PBEsol on HSE06 geometries run on wurtzite AlN, Mo substitutional on Al (Mo_Al), charge -1, spin 2, about C1 symmetry, nucleus: Al with 4 N at 1.86 to 1.91 Å, 3.17 Å from the atom with the most spin (remark: the isotropic part lacks core polarization) finished: ²⁷Al isotropic hyperfine coupling constant = 7.69 MHz, ²⁷Al anisotropic hyperfine constant b (A∥ = a + 2b) = 0.49 MHz